Simulation summary

Formula, System, Method, Remark, Result
amorphous In-Ga-Zn-O (In:Ga:Zn = 1:1:4), "O atom (neighbours Ga at 1.86 Å (which has 4 O), Ga at 1.87 Å (3 O), Zn at 2.00 Å (4 O); 3.33 Å from the defect) at an O vacancy holding one H (charge 0; as H on metal; the missing O was bonded to 1 Ga and 2 Zn; nearest metals Zn at 1.7 Å, Ga at 1.8 Å, Zn at 2.1 Å, Zn at 3.1 Å and Zn at 3.2 Å)", DFT-r2SCAN, a learned potential made the glass; it may ionize in a larger cell; this form is never the stable one in HSE06, net s spin on the atom (in its PAW sphere) 0.007 electrons; net p spin on the atom (in its PAW sphere) 0.059 electrons
amorphous Ga-Zn oxide (Ga:Zn = 1:2), "Ga atom (neighbours O at 1.84, 1.87 and 1.89 Å; nearest metal Zn at 2.57 Å; 2.09 Å from the defect) with the most spin in its sphere at an O vacancy (charge +1; the missing O was bonded to 2 Ga and 1 Zn; nearest metals Zn at 1.4 Å, Ga at 2.1 Å, Ga at 2.5 Å, Ga at 2.7 Å and Ga at 3.3 Å)", LAK on r²SCAN geometries, a learned potential made the glass; this form is never the stable one in HSE06, net s spin on the atom (in its PAW sphere) 0.102 electrons; net p spin on the atom (in its PAW sphere) 0.121 electrons; net d spin on the atom (in its PAW sphere) 0.004 electrons
amorphous In-Ga-Zn-O (In:Ga:Zn = 5:1:6), "In atom (neighbours O at 2.10, 2.13, 2.17, 2.20 and 2.22 Å; nearest metal Zn at 2.99 Å; 2.16 Å from the defect) at an O vacancy with one H 2.7 Å away (charge 0; as H on metal; the missing O was bonded to 1 In and 3 Zn; the metals nearest to the vacant site are Zn at 1.9 Å, Zn at 2.0 Å, In at 2.2 Å, Zn at 2.2 Å and Zn at 3.1 Å)", DFT-r2SCAN, a learned potential made the glass; it may ionize in a larger cell; this form is never the stable one in HSE06, net s spin on the atom (in its PAW sphere) 0.005 electrons; net p spin on the atom (in its PAW sphere) 0.003 electrons; net d spin on the atom (in its PAW sphere) 0.002 electrons
amorphous In-Ga oxide (In:Ga = 1:5), "Ga atom (neighbours O at 1.86, 1.90, 1.91 and 1.97 Å; nearest metal Ga at 2.79 Å; 1.82 Å from the defect) at an O vacancy with one H 3.0 Å away (charge 0; as H on metal; the missing O was bonded to 3 Ga; the metals nearest to the vacant site are Ga at 1.6 Å, Ga at 1.8 Å, Ga at 2.2 Å, Ga at 3.5 Å and Ga at 3.5 Å)", LAK on r²SCAN geometries, a learned potential made the glass; this form is never the stable one in HSE06, net s spin on the atom (in its PAW sphere) 0.019 electrons; net p spin on the atom (in its PAW sphere) 0.024 electrons; net d spin on the atom (in its PAW sphere) 0.015 electrons